DFT results

* the gas-phase dissociative ionization e⁻ + SnH2Et2 → SnHEt2 + H⁺ + 2 e⁻: ωB97M-V//ωB97X-D3(BJ) (remark: not checked against measurements) 0 K thermochemical threshold energy 16.67 eV
* gas-phase ion-pair dissociation e⁻ + GeCl3I → GeCl3⁺ + I⁻ + e⁻: CCSD(T)//ωB97X-D3(BJ) (remark: not checked against measurements) 0 K thermochemical threshold energy 8.04 eV
* the gas-phase dissociative electron attachment e⁻ + RhOBr2 → RhBr2 + O⁻: PBE0-D3(BJ)//ωB97X-D3(BJ) (remark: not checked against measurements) 0 K thermochemical threshold energy 2.10 eV
* gas-phase ion-pair formation e⁻ + Nb(NtBu)H2 → NbH2⁻ + NtBu⁺ (rearranged) + e⁻: r2SCAN-D4//ωB97X-D3(BJ) (remark: not checked against measurements; the double hybrid and the other functionals disagree) 0 K thermochemical threshold energy 10.34 eV
* gas-phase dissociative electron attachment e⁻ + WOCl4(SMe2) → WCl4(SMe2) + O⁻: ωB97M-V//ωB97X-D3(BJ) (remark: not checked against measurements) 0 K thermochemical threshold energy 3.96 eV
* reaction SnCl3(g) + e⁻ → SnCl2⁺(g) + Cl(g) + 2e⁻: ωB97M-V//ωB97X-D3(BJ) (remark: not checked against measurements) 0 K thermochemical threshold energy 11.79 eV
* gas-phase dissociative electron attachment e⁻ + SiMe2(OiPr) → SiMe(OiPr)⁻ + CH3: B2GP-PLYP-D3(BJ)//ωB97X-D3(BJ) (remark: not checked against measurements) 0 K thermochemical threshold energy 2.11 eV
* reaction PO2Br(g) + e⁻ → PO2(g) + Br⁻(g): ωB97M-V//ωB97X-D3(BJ) (remark: not checked against measurements) 0 K thermochemical threshold energy -0.47 eV
* gas-phase dissociative electron attachment e⁻ + Si(O)HMe → Si(O)H⁻ + CH3: CCSD(T)//ωB97X-D3(BJ) (remark: not checked against measurements) 0 K thermochemical threshold energy 1.56 eV
* gas-phase dissociative electron attachment e⁻ + GaCl2(OMe) → GaCl(OMe) + Cl⁻: PBE0-D3(BJ)//ωB97X-D3(BJ) (remark: not checked against measurements) 0 K thermochemical threshold energy 0.61 eV
* the gas-phase ion-pair formation e⁻ + Mo(EtCp) → Mo⁺ + EtCp⁻ + e⁻: PBE0-D3(BJ)//ωB97X-D3(BJ) (remark: not checked against measurements) 0 K thermochemical threshold energy 7.69 eV
* dissociative electron attachment to gas-phase CH2Br yielding CH2⁻ + Br: r2SCAN-D4//ωB97X-D3(BJ) (remark: not checked against measurements) 0 K thermochemical threshold energy 2.87 eV
* gas-phase DEA pathway from W(OH)4 to the fragment anion OH⁻ and its neutral counterpart W(OH)3: r2SCAN-D4//ωB97X-D3(BJ) (remark: not checked against measurements; a ground state's spin is unsure) 0 K thermochemical threshold energy 2.82 eV
* gas-phase ion-pair formation e⁻ + Co(acac)3 → Co(acac)2⁺ + acac⁻ + e⁻, acac: acetylacetonato: r2SCAN-D4//ωB97X-D3(BJ) (remark: not checked against measurements) 0 K thermochemical threshold energy 6.75 eV
* gas-phase dissociative ionization e⁻ + Al(iPr)3 → Al(iPr)2 + iPr⁺ + 2 e⁻: r2SCAN-D4//ωB97X-D3(BJ) (remark: not checked against measurements) 0 K thermochemical threshold energy 10.10 eV
* gas-phase EI fragmentation pathway LaO(OH) + e⁻ → La(OH) + O⁺ + 2e⁻: r2SCAN-D4//ωB97X-D3(BJ) (remark: not checked against measurements) 0 K thermochemical threshold energy 20.97 eV
* gas-phase dissociative ionization e⁻ + iPrCp → C8H10 (SMILES CC(C)C1=CC=C[C]1) + H⁺ + 2 e⁻, parent molecule: isopropylcyclopentadienyl radical: B2GP-PLYP-D3(BJ)//ωB97X-D3(BJ) (remark: not checked against measurements) 0 K thermochemical threshold energy 18.39 eV
* the gas-phase ion-pair formation e⁻ + GeMe3(SiH3) → GeMe3⁺ + SiH3⁻ + e⁻: PBE0-D3(BJ)//ωB97X-D3(BJ) (remark: not checked against measurements) 0 K thermochemical threshold energy 8.03 eV
* the gas-phase dissociative ionization e⁻ + SnH2(PMe3) → SnH(PMe3) + H⁺ + 2 e⁻: B2GP-PLYP-D3(BJ)//ωB97X-D3(BJ) (remark: not checked against measurements) 0 K thermochemical threshold energy 16.18 eV
* reaction NBr3(g) + e⁻ → NBr2⁺(g) + Br(g) + 2e⁻: PBE0-D3(BJ)//ωB97X-D3(BJ) (remark: not checked against measurements) 0 K thermochemical threshold energy 10.70 eV
* the gas-phase dissociative electron attachment e⁻ + SnCl2(OH2) → SnCl2⁻ + H2O: B2GP-PLYP-D3(BJ)//ωB97X-D3(BJ) (remark: not checked against measurements) 0 K thermochemical threshold energy -0.94 eV
* gas-phase dissociative electron attachment e⁻ + ZrCl4(OMe2) → ZrCl3(OMe2)⁻ + Cl: r2SCAN-D4//ωB97X-D3(BJ) (remark: not checked against measurements; a ground state's spin is unsure) 0 K thermochemical threshold energy 4.03 eV
* gas-phase ion-pair dissociation e⁻ + SnHBr → SnBr⁺ + H⁻ + e⁻: B2GP-PLYP-D3(BJ)//ωB97X-D3(BJ) (remark: not checked against measurements) 0 K thermochemical threshold energy 8.94 eV
* gas-phase electron-impact dissociative ionization e + AsCl2(SH) → AsCl2⁺ + SH + 2e: CCSD(T)//ωB97X-D3(BJ) (remark: not checked against measurements) 0 K thermochemical threshold energy 11.08 eV
* reaction IrCl3Br(g) + e⁻ → IrCl3(g) + Br⁻(g): B2GP-PLYP-D3(BJ)//ωB97X-D3(BJ) (remark: not checked against measurements; a ground state's spin is unsure) 0 K thermochemical threshold energy -1.40 eV
* gas-phase ion-pair dissociation e⁻ + InHI2 → InHI⁺ + I⁻ + e⁻: ωB97M-V//ωB97X-D3(BJ) (remark: not checked against measurements) 0 K thermochemical threshold energy 6.87 eV
* the gas-phase dissociative ionization e⁻ + AlCl(OMe) → AlCl⁺ + OCH3 + 2 e⁻: CCSD(T)//ωB97X-D3(BJ) (remark: not checked against measurements) 0 K thermochemical threshold energy 12.09 eV
* the gas-phase dissociative ionization e⁻ + toluene → Ph + CH3⁺ + 2 e⁻: PBE0-D3(BJ)//ωB97X-D3(BJ) 0 K thermochemical threshold energy 14.29 eV
* gas-phase EI fragmentation pathway BCl2 + e⁻ → BCl + Cl⁺ + 2e⁻: r2SCAN-D4//ωB97X-D3(BJ) (remark: not checked against measurements) 0 K thermochemical threshold energy 16.93 eV
* gas-phase dissociative ionization e⁻ + InMe2(acac) → InMe2⁺ + acac + 2 e⁻, acac: acetylacetonato: ωB97M-V//ωB97X-D3(BJ) (remark: not checked against measurements) 0 K thermochemical threshold energy 9.93 eV
* reaction IrOF(g) + e⁻ → IrO⁺(g) + F(g) + 2e⁻: r2SCAN-D4//ωB97X-D3(BJ) (remark: not checked against measurements) 0 K thermochemical threshold energy 14.58 eV
* gas-phase dissociative electron attachment e⁻ + SiH3(OPh) → SiH3⁻ + OPh: B2GP-PLYP-D3(BJ)//ωB97X-D3(BJ) (remark: not checked against measurements; spin-contaminated) 0 K thermochemical threshold energy 2.87 eV